{"compound": "shorted capacitor of polar (Pca21) Hf0.5Zr0.5O2 (001) on Ti-ended TiN(111) and under Ta(110)", "system": "8 cation planes thick, ordered alloy, rock-salt TiN and bcc Ta strained to fit the film, abrupt single-domain model, polarization counted from cubic fluorite, at the bottom electrode", "method": "r2SCAN+rVV10", "remark": "this method missed its lab check; includes any change in the interface's bonding", "change in the electron barrier on polarization switching (pointing away from the electrode minus toward it) [eV]": 0.60, "effective screening length [Å]": 0.049}
{"compound": "a shorted capacitor of wurtzite Ga0.67Sc0.33N (0001) between N-ended VN(111) electrodes", "system": "8 cation planes thick, ordered alloy with zigzag chains of the rarer cation, rock-salt VN strained to fit the film, abrupt single-domain model", "method": "RPBE on r2SCAN+rVV10 geometries", "remark": "the same calculation in r2SCAN+rVV10 missed its lab check; an electrode reconstructed; includes any change in the interface's bonding", "change in the electron barrier on polarization switching (pointing away from the electrode minus toward it) [eV]": 0.35}
{"compound": "short-circuited Mo(110)/Pca2_1-ZrO₂(001)/Mo(110) heterostructure", "system": "8 cation planes thick, bcc Mo strained to fit the film, abrupt single-domain model, polarization counted from cubic fluorite, with 1/2 O removed and 1/2 F added for each outermost cation at its top interface, at the bottom electrode", "method": "r2SCAN+rVV10", "remark": "this method missed its lab check; includes any change in the interface's bonding", "change in the electron barrier on polarization switching (pointing away from the electrode minus toward it) [eV]": 0.03, "effective screening length [Å]": 0.003}
{"compound": "w-Al₀.₆₇Sc₀.₃₃N(0001) capacitor (Pt(111) electrodes, shorted, V = 0)", "system": "8 cation planes thick, ordered alloy with zigzag chains of the rarer cation, fcc Pt strained to fit the film, single domain, with 1/3 F added for each outermost cation at its top interface, at the top electrode", "method": "r2SCAN+rVV10", "remark": "this method missed its lab check; an interface reacted; includes any change in the interface's bonding", "change in the electron barrier on polarization switching (pointing away from the electrode minus toward it) [eV]": 1.13, "effective screening length [Å]": 0.049}
{"compound": "a shorted capacitor of polar (Pca21) HfO2 (001) between Ti-ended TiN(111) electrodes", "system": "8 cation planes thick, rock-salt TiN strained to fit the film, abrupt single-domain model, polarization counted from cubic fluorite, with 1/2 F added for each outermost cation at its top interface, at the top electrode", "method": "TASK on r2SCAN+rVV10 geometries", "remark": "the same calculation in r2SCAN+rVV10 missed its lab check; includes any change in the interface's bonding", "change in the electron barrier on polarization switching (pointing away from the electrode minus toward it) [eV]": 0.62}
{"compound": "short-circuited W(110)/Pca2_1-HfO₂(001)/W(110) heterostructure", "system": "8 cation planes thick, bcc W strained to fit the film, abrupt single-domain model, polarization counted from cubic fluorite, with 1/2 O added and 1/2 H added for each outermost cation at its top interface, at the top electrode", "method": "LDA on r2SCAN+rVV10 geometries", "remark": "the same calculation in r2SCAN+rVV10 missed its lab check; includes any change in the interface's bonding", "change in the electron barrier on polarization switching (pointing away from the electrode minus toward it) [eV]": -0.07}
{"compound": "w-Al₀.₆₇Sc₀.₃₃N(0001) capacitor (Mo(110) electrodes, shorted, V = 0)", "system": "8 cation planes thick, ordered alloy with zigzag chains of the rarer cation, bcc Mo strained to fit the film, single domain, with In in place of all the outermost cations at its top interface, at the bottom electrode", "method": "RPBE on r2SCAN+rVV10 geometries", "remark": "the same calculation in r2SCAN+rVV10 missed its lab check; an interface reacted; includes any change in the interface's bonding", "change in the electron barrier on polarization switching (pointing away from the electrode minus toward it) [eV]": -0.45}
{"compound": "a shorted capacitor of polar (Pca21) Hf0.5Zr0.5O2 (001) between Ti-ended TiN(111) electrodes", "system": "8 cation planes thick, ordered alloy, rock-salt TiN strained to fit the film, abrupt single-domain model, polarization counted from cubic fluorite, with La in place of all the outermost cations and 1/2 O removed for each outermost cation at its top interface, at the bottom electrode", "method": "LDA on r2SCAN+rVV10 geometries", "remark": "the same calculation in r2SCAN+rVV10 missed its lab check; sensitive to spin; includes any change in the interface's bonding", "change in the electron barrier on polarization switching (pointing away from the electrode minus toward it) [eV]": 0.48}
{"compound": "polar orthorhombic ZrO₂(001) thin film (space group Pca2_1) with silicon-terminated NiSi₂(001) top and bottom electrodes shorted together", "system": "8 cation planes thick, fluorite-type NiSi2 strained to fit the film, abrupt single-domain model, polarization counted from cubic fluorite", "method": "PBEsol with a finer k-mesh on r2SCAN+rVV10 geometries", "remark": "the same calculation in r2SCAN+rVV10 missed its lab check; the electrode is strained by up to 5.8%; an electrode reconstructed; includes any change in the interface's bonding", "change in the electron barrier on polarization switching (pointing away from the electrode minus toward it) [eV]": 0.02}
{"compound": "w-AlN(0001) capacitor (Pt(111) electrodes, shorted, V = 0)", "system": "8 cation planes thick, fcc Pt strained to fit the film, abrupt single-domain model, with 1 N added for each outermost cation at its top interface, at the bottom electrode", "method": "r2SCAN+rVV10", "remark": "this method missed its lab check; an electrode reconstructed; includes any change in the interface's bonding", "change in the electron barrier on polarization switching (pointing away from the electrode minus toward it) [eV]": -0.10, "effective screening length [Å]": -0.003}
{"compound": "short-circuited Ir/o-Hf₀.₅Zr₀.₅O₂/Ir heterostructure (polar Pca2_1 phase, all layers (001)-oriented)", "system": "8 cation planes thick, ordered alloy, fcc Ir strained to fit the film, abrupt single-domain model, polarization counted from cubic fluorite", "method": "TASK on r2SCAN+rVV10 geometries", "remark": "the same calculation in r2SCAN+rVV10 missed its lab check; the electrode is strained by up to 7.4%; an electrode reconstructed; includes any change in the interface's bonding", "change in the electron barrier on polarization switching (pointing away from the electrode minus toward it) [eV]": -0.90}
{"compound": "short-circuited RuAl(110)/Hf₀.₅Zr₀.₅O₂(001)/RuAl(110) capacitor with a ferroelectric Pca2_1 film", "system": "8 cation planes thick, ordered alloy, CsCl-type RuAl strained to fit the film, abrupt single-domain model, polarization counted from cubic fluorite, with 1/2 N added for each outermost cation at its top interface, at the top electrode", "method": "PBEsol on r2SCAN+rVV10 geometries", "remark": "the same calculation in r2SCAN+rVV10 missed its lab check; includes any change in the interface's bonding", "change in the electron barrier on polarization switching (pointing away from the electrode minus toward it) [eV]": 0.28}
{"compound": "HfN/Al₀.₇₅Y₀.₂₅N/HfN stack in short circuit ((0001)-oriented wurtzite film, N-terminated (111) electrodes)", "system": "8 cation planes thick, ordered alloy with zigzag chains of the rarer cation, rock-salt HfN strained to fit the film, abrupt single-domain model", "method": "PBEsol with a finer k-mesh on r2SCAN+rVV10 geometries", "remark": "the same calculation in r2SCAN+rVV10 missed its lab check; an electrode reconstructed; includes any change in the interface's bonding", "change in the electron barrier on polarization switching (pointing away from the electrode minus toward it) [eV]": 0.73}
{"compound": "shorted capacitor of wurtzite Al0.67Sc0.33N (0001) on Al(111) and under Ru(0001)", "system": "8 cation planes thick, ordered alloy with zigzag chains of the rarer cation, fcc Al and hcp Ru strained to fit the film, abrupt single-domain model, at the bottom electrode", "method": "r2SCAN+rVV10", "remark": "this method missed its lab check; an electrode reconstructed; includes any change in the interface's bonding", "change in the electron barrier on polarization switching (pointing away from the electrode minus toward it) [eV]": 0.07, "effective screening length [Å]": 0.003}
{"compound": "a shorted capacitor of wurtzite AlN (0001) between Ru(0001) electrodes", "system": "8 cation planes thick, hcp Ru strained to fit the film, abrupt single-domain model, with 1/3 H added for each outermost cation at its top interface, at the bottom electrode", "method": "TASK on r2SCAN+rVV10 geometries", "remark": "the same calculation in r2SCAN+rVV10 missed its lab check; sensitive to the k-mesh; includes any change in the interface's bonding", "change in the electron barrier on polarization switching (pointing away from the electrode minus toward it) [eV]": -0.19}
{"compound": "NbN/Al₀.₈₆Sc₀.₁₄N/NbN stack in short circuit ((0001)-oriented wurtzite film, Nb-terminated (111) electrodes)", "system": "8 cation planes thick, ordered alloy with zigzag chains of the rarer cation, rock-salt NbN strained to fit the film, abrupt single-domain model", "method": "PBEsol with a finer k-mesh on r2SCAN+rVV10 geometries", "remark": "the same calculation in r2SCAN+rVV10 missed its lab check; includes any change in the interface's bonding", "change in the electron barrier on polarization switching (pointing away from the electrode minus toward it) [eV]": -0.90}
{"compound": "a shorted capacitor of wurtzite Zn0.67Mg0.33O (0001) between Al-ended RhAl(001) electrodes", "system": "8 cation planes thick, ordered alloy with zigzag chains of the rarer cation, CsCl-type RhAl strained to fit the film, single domain", "method": "RPBE on r2SCAN+rVV10 geometries", "remark": "the same calculation in r2SCAN+rVV10 missed its lab check; the electrode is strained by up to 5.8%; an interface reacted; a band edge is near the Fermi level in r2SCAN+rVV10, so carriers may spill into the film; includes any change in the interface's bonding", "change in the electron barrier on polarization switching (pointing away from the electrode minus toward it) [eV]": -0.52}
{"compound": "short-circuited Ru(0001)/Pca2_1-Hf₀.₅Zr₀.₅O₂(111)/Ru(0001) heterostructure", "system": "6 cation planes thick, ordered alloy, hcp Ru strained to fit the film, single domain, polarization counted from cubic fluorite, with Ga in place of all the outermost cations and 1/2 O removed for each outermost cation at its top interface, at the bottom electrode", "method": "PBEsol on r2SCAN+rVV10 geometries", "remark": "the same calculation in r2SCAN+rVV10 missed its lab check; an interface reacted; includes any change in the interface's bonding", "change in the electron barrier on polarization switching (pointing away from the electrode minus toward it) [eV]": -0.15}
{"compound": "(001)-oriented o-HfO₂ (Pca2_1) between two shorted LaNiO₃(001) electrodes terminated by LaO planes", "system": "8 cation planes thick, cubic perovskite LaNiO3 strained to fit the film, abrupt single-domain model, polarization counted from cubic fluorite", "method": "PBEsol with a finer k-mesh on r2SCAN+rVV10 geometries", "remark": "the same calculation in r2SCAN+rVV10 missed its lab check; the electrode is strained by up to 6.6%; an electrode reconstructed; includes any change in the interface's bonding", "change in the electron barrier on polarization switching (pointing away from the electrode minus toward it) [eV]": 0.31}
{"compound": "a shorted capacitor of polar (Pca21) Hf0.5Zr0.5O2 (001) between Nb(001) electrodes", "system": "8 cation planes thick, ordered alloy, bcc Nb strained to fit the film, abrupt single-domain model, polarization counted from cubic fluorite", "method": "RPBE on r2SCAN+rVV10 geometries", "remark": "the same calculation in r2SCAN+rVV10 missed its lab check; includes any change in the interface's bonding", "change in the electron barrier on polarization switching (pointing away from the electrode minus toward it) [eV]": 0.28}
{"compound": "short-circuited Ru(0001)/Pca2_1-ZrO₂(111)/Ru(0001) heterostructure", "system": "6 cation planes thick, hcp Ru strained to fit the film, abrupt single-domain model, polarization counted from cubic fluorite, with 1/2 H added for each outermost cation at its top interface, at the top electrode", "method": "PBEsol with a finer k-mesh on r2SCAN+rVV10 geometries", "remark": "the same calculation in r2SCAN+rVV10 missed its lab check; includes any change in the interface's bonding", "change in the electron barrier on polarization switching (pointing away from the electrode minus toward it) [eV]": -0.03}
{"compound": "short-circuited Rh/o-Hf₀.₅Zr₀.₅O₂/Rh heterostructure (polar Pca2_1 phase, all layers (111)-oriented)", "system": "6 cation planes thick, ordered alloy, fcc Rh strained to fit the film, abrupt single-domain model, polarization counted from cubic fluorite, with 1/2 H added for each outermost cation at its top interface, at the top electrode", "method": "TASK on r2SCAN+rVV10 geometries", "remark": "the same calculation in r2SCAN+rVV10 missed its lab check; includes any change in the interface's bonding", "change in the electron barrier on polarization switching (pointing away from the electrode minus toward it) [eV]": 0.01}
{"compound": "orthorhombic (Pca2_1) Hf₀.₅Zr₀.₅O₂(001) ferroelectric capacitor with Ti-terminated TiB₂(0001) electrodes at zero bias", "system": "8 cation planes thick, ordered alloy, AlB2-type TiB2 strained to fit the film, abrupt single-domain model, polarization counted from cubic fluorite", "method": "LDA on r2SCAN+rVV10 geometries", "remark": "the same calculation in r2SCAN+rVV10 missed its lab check; a band edge is near the Fermi level in r2SCAN+rVV10, so carriers may spill into the film; electrons in the film probably pin an interface's barrier; includes any change in the interface's bonding", "change in the electron barrier on polarization switching (pointing away from the electrode minus toward it) [eV]": 0.53}
{"compound": "short-circuited W(110)/Pca2_1-ZrO₂(001)/W(110) heterostructure", "system": "8 cation planes thick, bcc W strained to fit the film, abrupt single-domain model, polarization counted from cubic fluorite, with 1/2 H added for each outermost cation at its top interface, at the bottom electrode", "method": "r2SCAN+rVV10", "remark": "this method missed its lab check; includes any change in the interface's bonding", "change in the electron barrier on polarization switching (pointing away from the electrode minus toward it) [eV]": -0.35, "effective screening length [Å]": -0.027}